r2SCAN gives a C_Al-Y_Al pair in sapphire (Al2O3) (q = +2, point group C1) an interatomic distance d_C–O from the defect C, averaged over 3 adjacent O atoms of 1.294 Å and a net spin magnetic moment of 1 Bohr magnetons.